First-principles data

We ran harmonic transition-state theory on RPBE//rev-vdW-DF2 on the dissociation of adsorbed CH3NCH2 into adsorbed CH2NCH2 and H on the Ni/Si-terminated NiSi(111) surface and found that its log10 k_fwd (s⁻¹) at 200 °C is 2.3, its log10 k_fwd (s⁻¹) at 300 °C is 4.1, its log10 k_fwd (s⁻¹) at 400 °C is 5.4, its 300 °C reverse rate constant per site at unit coverages, log10(k/s⁻¹) is 3.0 and its common logarithm of the reaction probability per molecule striking the surface from the gas at 300 °C is -1.9.
When the reaction SiI* → I* + Si* on Si-terminated hexagonal MoSi2(10-11) is calculated with rev-vdW-DF2 (remark: not checked against measurements; the surface itself rearranges), the surface reaction energy ΔE, each adsorbate in its own cell is -0.34 eV.
When gaseous ZnCp (name: (cyclopentadienyl)zinc) is calculated with binary-encounter-Bethe (BEB) theory on Hartree-Fock orbitals with an ωB97M-V threshold (remark: not checked against measurements), the Maxwellian electron-impact ionization rate coefficient at Te = 2 eV is 9.5e-16 m³/s, the Maxwellian electron-impact ionization rate coefficient at Te = 3 eV is 5.3e-15 m³/s, the Maxwellian electron-impact ionization rate coefficient at Te = 5 eV is 2.6e-14 m³/s and the Maxwellian electron-impact ionization rate coefficient at Te = 10 eV is 1.1e-13 m³/s.
We ran transition-state theory on ωB97M-V//r²SCAN+rVV10 on the reaction O-H* + Mo(NtBu)2(NMe2)2 → O-Mo(NtBu)2(NMe2)* + HNMe2 (Mo(NtBu)2(NMe2)2 = bis(tert-butylimido)bis(dimethylamido)molybdenum) on hydroxylated m-ZrO2(-111) with 4.5 bridging OH/nm² (1.33 nm² surface unit cell, gas-phase pressure of 10 Pa) (remark: r2SCAN+rVV10 missed its lab check on sticking probabilities; a lower path may exist) and found that its log10 of the probability of reaction per gas-surface collision at 250 °C is 0.0.
We ran harmonic transition-state theory on optB88-vdW//rev-vdW-DF2 on the reaction NH3* + O* → NH2* + OH* on Ru(0001) precovered with 5.9 O per nm² (1.02 nm² cell) (remark: the same calculation in rev-vdW-DF2 missed its lab check on clean surfaces' barriers) and found that its log10 of the forward rate coefficient in s⁻¹ per surface site at 200 °C, for unit coverages of the reactants is 0.2, its log10 of the forward rate coefficient in s⁻¹ per surface site at 300 °C, for unit coverages of the reactants is 2.5, its log10 of the forward rate coefficient in s⁻¹ per surface site at 400 °C, for unit coverages of the reactants is 4.1 and its 300 °C reverse rate constant per site at unit coverages, log10(k/s⁻¹) is 9.8.
When the reaction N-[C4H8O]* + Hf(MeCp)2Me(OMe) → N-Hf(MeCp)2(OMe)* + [C4H8O]Me* (Hf(MeCp)2Me(OMe) = methoxo(methyl)bis(methylcyclopentadienyl)hafnium) at a full inhibitor layer of butanal (bound by butanal → C4H8O*; 0.9 per nm²) on amorphous Si3N4 with 4.3×10¹⁴ cm⁻² NH2 and 4.3×10¹⁴ cm⁻² NH (1.16 nm² surface unit cell, gas-phase pressure of 10 Pa) is calculated with transition-state theory on ωB97M-V//r²SCAN+rVV10 (remark: not checked against measurements; a structure isn't fully relaxed; from a constrained structure, not a true saddle; its edge-sharing tetrahedra may be unusually reactive; one patch of a glass that a learned potential made; the final products' energy is unknown; the slab has a lower form; with estimated vibrations), the log10 of the site-normalized net reaction rate in s⁻¹ at 150 °C, with competing channels neglected is -47.4, the log10 of the site-normalized net reaction rate in s⁻¹ at 250 °C, with competing channels neglected is -39.1 and the log10 of the site-normalized net reaction rate in s⁻¹ at 350 °C, with competing channels neglected is -33.6.
We ran PBEsol ΔSCF on r²SCAN+rVV10 geometries on an O atom (bonded to C, and to Hf of the surface) of intact adsorbed CF3COOH on hydroxylated monoclinic HfO2(-111), with 2.3 terminal OH and 2.3 bridging OH per nm² (coverage 0.76 per nm²) (remark: not checked against measurements; at best metastable, as a reacted form is lower; a bond of the surface opens) and found that its ΔBE(O 1s) vs. O bonded to C in CF3COOH(g) is -3.11 eV.
We ran PBEsol on rescaled r²SCAN geometries (VASP) on As_Si at the ISF on the (111) plane in silicon (Si) (Fd-3m, #227) (q = +1) (remark: not checked against measurements; may be wrong, to judge by measurements) and found that its E_seg at the site nearest the fault plane, negative for binding is 0.002 eV and its segregation energy at the lowest-energy site near the fault (negative = bound) is -0.006 eV.
When ClF3 adsorbed at the bare (0001) face of α-Al2O3 (coverage 0.73 per nm², reacted: split into F2Cl (on Al) and F (on Al), 1 Cl-F bond opened) is calculated with RPBE-D3//r²SCAN+rVV10 (remark: not checked against measurements; other products may be lower), the energy of reactive adsorption from the gas phase, negative for exothermic adsorption is -4.52 eV.
We ran r²SCAN+rVV10 on Sc-doped layered hexagonal GaN (8.33% of cation sites, layers held flat) (εxx = εyy = 0% referred to the wurtzite phase's (0001) plane, one SQS realization, Ga44Sc4N48) and found that its cell volume divided by the number of cation sites is 22.32 Å^3, its unit-cell c/a ratio is 1.565 and its half the trace of the in-plane stress tensor (tensile positive) is -19.3 GPa.
When Ti(N(CH3)2)2Cl2 adsorbed on Al-terminated Al3Ti(110) is calculated with rev-vdW-DF2 (remark: this method missed its lab check), the chemisorption or physisorption energy (negative if bound) is -2.17 eV and the formation energy w.r.t. Ti(s) + CH4(g) + NH3(g) + HCl(g) + H2(g) is -2.13 eV.
When o-ZrO2:Ge (Pca2₁, 12.5% of cations) with the dopants filling successive neighbouring cation planes stacked along [100] (mechanically free, Zr28Ge4O64 cell, homogeneous polarization reversal along the pathway through the tetragonal polymorph) is calculated with r2SCAN meta-GGA (remark: the same calculation in r2SCAN+rVV10 missed its lab check; real films switch at far lower fields), the ideal coercive field from the steepest point of the switching energy profile, forward is 29.4 MV/cm and the Ec (intrinsic, max. path slope, backward) is 15.9 MV/cm.
We ran LDA + Kubo-Greenwood on PBEsol geometries on randomly placed Zr atoms on Al sites in Al3Zr (I4/mmm) (D023 structure, 5.8 per 100 lattice sites, or 8% of the Al sites, atoms at rest, averaged over directions) (remark: not checked against measurements) and found that its residual electrical resistivity is 147 uOhm cm and its ρ_res/c (c = defect concentration) is 25 μΩ cm per % of sites.
We ran r²SCAN on r²SCAN+rVV10 geometries on an O atom (bonded to H and O, and to Al of the surface) of intact adsorbed H2O2 on bare NiAl(110) (coverage 1.08 per nm²) (remark: at best metastable, as a reacted form is lower) and found that its Bader effective charge of oxygen in the ground state is -0.84 e, its Bader charge of O with the core hole (hole charge included) is -0.70 e and its core-hole-induced increase in the adsorbate's Bader electron count (overestimates CT) is 0.80.
When the Ti(NH3)F4* fragmentation step giving TiF4* + NH3* on a TiN(100) slab with an N/Ti mixed termination is calculated with rev-vdW-DF2, the Ti-N bond length in the transition state (breaking bond) is 3.59 Å, the transition-state imaginary-mode wavenumber with immobile slab atoms, sign dropped is 165 cm⁻¹, the net charge on the adsorbate at the saddle point (Bader partitioning) is -0.75 e and the E_ZPE(TS) − E_ZPE(IS) is -0.04 eV.
We ran PBE0-D3(BJ)//ωB97X-D3(BJ) on the gas-phase dissociative ionization e⁻ + PbBr3 → PbBr2 + Br⁺ + 2 e⁻ (remark: not checked against measurements) and found that its thermodynamic threshold (T = 0 K) is 12.72 eV.
When Me3Ga adsorbed on adsorbate-free Mo(110) (molecular adsorption, coverage 0.89 nm⁻²) is calculated with r²SCAN+rVV10 (remark: this method missed its lab check; at best metastable, as a reacted form is lower in r2SCAN+rVV10), the E_slab+ads − E_slab − E_ads,free is -1.99 eV.
When the reaction SiHFClI⁺(g) → SiHFI⁺(g) + Cl(g) is calculated with ωB97M-V//ωB97X-D3(BJ) (remark: not checked against measurements), the dissociation energy at 0 K is 2.66 eV.
We ran r²SCAN ΔSCF on HSE06 geometries on an O atom (bonded to 2 Si at 1.61 to 1.62 Å with an angle of 130°; 4.1 Å into the amorphous SiO2 from the interface) in a stack of SiO2 on 4H-SiC(11-20) (remark: atoms' shifts narrowly missed their lab check; one small model of the interface) and found that its ΔBE(O 1s) vs. the amorphous SiO2 interior mean is -0.16 eV.
When a neutral Al atom on Ga's site in H-passivated GaN(0001) (75% H coverage of the top-layer atoms, lateral cell area 1.05 nm²) is calculated with ωB97M-V//r²SCAN+rVV10 (remark: r2SCAN+rVV10 missed its lab check), the segregation energy from the fifth atomic layer to the top atomic layer (a covered site) (negative if favourable) is 0.59 eV, the segregation energy from the fifth atomic layer to the top atomic layer (a threefold site) (negative if favourable) is 0.31 eV and the total-energy difference E3 − E5 for segregation from the fifth to the third atomic layer is 0.00 eV.
We ran r²SCAN+rVV10 on the reaction O-TaCl4* + AlMe3 → O-TaMeCl3* + AlMe2Cl (ligand swap with a co-reactant; following O-H* + TaCl5 → O-TaCl4* + HCl; the grafted Ta is bonded to one O and one OH of the surface) on α-cristobalite SiO2(101) with single silanols (one OH per surface Si) at 4.9 per nm² (periodic surface cell, 1.63 nm²) and found that its ΔE_ZPE of the intrinsic activation barrier (adsorbed state → TS) is 0.00 eV, its zero-point correction to ETS, with the separated reactants as the zero of energy is 0.01 eV, its ΔZPE_ads before reaction is 0.01 eV and its zero-point energy correction to the reaction energy from the separated reactants to the separated products is 0.01 eV.
When substitutional Ru on the Al site at the 52.2° Σ75 (3 -4 0)/(2 -11 10) asymmetric grain boundary in CsCl-type RuAl (lowest-energy candidate structure, antisites per unit area: 5.99 nm⁻²) is calculated with PBEsol + Landauer transport (remark: the same calculation in r2SCAN missed its lab check on pure metals' clean boundaries; without spin, though a magnetic state lies lower), the specific resistance is 1.63 fΩ m², the mean electron reflection probability for incidence from the (3 -4 0) grain is 68.9 %, the mean electron reflection probability for incidence from the (2 -11 10) grain is 69.0 % and the Landauer–Büttiker conductance per unit area is 0.4234 ×10¹⁵ S/m².
When a single Pd adatom on Cu(111) is calculated with r²SCAN+rVV10, the closest Cu separation at the diffusion saddle point (lowest-barrier hop) is 2.39 Å, the height above the topmost atom of the clean surface at the saddle point of the lowest-barrier hop is 1.88 Å, the atoms-in-molecules (AIM) charge at the saddle point of the minimum-barrier hop is -0.20 e and the absolute Hirshfeld spin moment of the adatom at the saddle point of the easiest hop is 0.00 μB.
When aluminum cluster (n = 6) on a monolayer WSe2 support (no chemical reaction with the support) is calculated with r²SCAN+rVV10 (remark: this method missed its lab check; the flat form isn't level), the energy of the heaped or upright form less the flat-lying form is -0.97 eV.